DFT results

[SG4] TiMn₄Al (F4̄3m), ε_biax = -4.5% in the (111) plane: optical reflectivity at a wavelength of 589 nm = 69.00 %, n at 589 nm = 3.559, extinction coefficient k at 589 nm = 5.014, n at 193 nm = 0.856, extinction coefficient k at 193 nm = 2.521
[rev-vdW-DF2] SnC₆Si (Amm2), +2% strain along [010], no Poisson relaxation (remark: doubtful: the k-mesh, or the interpolation on it, may be too coarse): optical reflectivity at a wavelength of 589 nm = 17.82 %, n at 589 nm = 2.088, extinction coefficient k at 589 nm = 0.792
[DFT (PBEsol)] Co3GaAl2 (I4/mmm), I4/mmm order with 56% unlike pairs: optical reflectivity at a wavelength of 589 nm = 47.72 %, n at 589 nm = 2.666, extinction coefficient k at 589 nm = 2.638, n at 193 nm = 2.632, extinction coefficient k at 193 nm = 2.417
[N12] AuSbAs (P2₁3), at 1 gigapascals: optical reflectivity at a wavelength of 589 nm = 64.87 %, n at 589 nm = 3.434, extinction coefficient k at 589 nm = 4.409, n at 193 nm = 1.101, extinction coefficient k at 193 nm = 2.039
[HSE12s] HfPtS₃Te (P3m1), uniaxial [0001] strain of +3% (remark: doubtful: the result may have an error that comes from the set-up or the analysis): optical reflectivity at a wavelength of 589 nm = 43.44 %, n at 589 nm = 4.309, extinction coefficient k at 589 nm = 1.512
[r2SCAN meta-GGA] V₅Ru₄Ir (P4/mmm): optical reflectivity at a wavelength of 589 nm = 62.32 %, n at 589 nm = 4.863, extinction coefficient k at 589 nm = 4.153, n at 193 nm = 0.886, extinction coefficient k at 193 nm = 2.826
[DFT (PBEsol)] Au₃In (I4/mmm): optical reflectivity at a wavelength of 589 nm = 73.93 %, n at 589 nm = 1.528, extinction coefficient k at 589 nm = 4.130, n at 193 nm = 1.343, extinction coefficient k at 193 nm = 1.790
[SCAN+rVV10] Ba2FePbS6 (P4/mmm): optical reflectivity at a wavelength of 589 nm = 40.86 %, n at 589 nm = 1.632, extinction coefficient k at 589 nm = 2.027, n at 193 nm = 1.788, extinction coefficient k at 193 nm = 1.498
[r2SCAN meta-GGA] CuZnSi2O6 (P3m1): optical reflectivity at a wavelength of 589 nm = 15.02 %, n at 589 nm = 2.196, extinction coefficient k at 589 nm = 0.351, n at 193 nm = 1.865, extinction coefficient k at 193 nm = 0.446
[TPSS] BaAg₂As₂ (I4/mmm): optical reflectivity at a wavelength of 589 nm = 37.54 %, n at 589 nm = 2.740, extinction coefficient k at 589 nm = 1.887, n at 193 nm = 1.382, extinction coefficient k at 193 nm = 1.797
[SG4] CoPt₂Ni₃Si₆ (P4mm): optical reflectivity at a wavelength of 589 nm = 50.32 %, n at 589 nm = 3.489, extinction coefficient k at 589 nm = 2.818, n at 193 nm = 1.914, extinction coefficient k at 193 nm = 2.528
[DFT (PBEsol)] NbAl₃ (Pmm2): optical reflectivity at a wavelength of 589 nm = 55.88 %, n at 589 nm = 4.673, extinction coefficient k at 589 nm = 3.192, n at 193 nm = 0.772, extinction coefficient k at 193 nm = 2.788
[r2SCAN meta-GGA] Bi2TeO6 (Cmce), at 9 GPa: optical reflectivity at a wavelength of 589 nm = 17.12 %, n at 589 nm = 2.411, extinction coefficient k at 589 nm = 0.000, n at 193 nm = 2.594, extinction coefficient k at 193 nm = 1.425
[r2SCAN meta-GGA] Pb₃SnSe₃Te (Amm2), ε_biax = -3% in the (001) plane: optical reflectivity at a wavelength of 589 nm = 57.65 %, n at 589 nm = 5.886, extinction coefficient k at 589 nm = 2.859, n at 193 nm = 0.942, extinction coefficient k at 193 nm = 1.446
[DFT (PBEsol)] Ti3Rh2Cu2Al (Pmm2), +2.4% biaxial strain in the (001) plane, other dimensions held: optical reflectivity at a wavelength of 589 nm = 53.59 %, n at 589 nm = 3.153, extinction coefficient k at 589 nm = 3.151, n at 193 nm = 1.210, extinction coefficient k at 193 nm = 2.185
[DFT (PBEsol)] Pb2Zn2SeTe3 (P-4m2), at 1.5 GPa: optical reflectivity at a wavelength of 589 nm = 42.50 %, n at 589 nm = 3.985, extinction coefficient k at 589 nm = 1.694, n at 193 nm = 1.333, extinction coefficient k at 193 nm = 2.051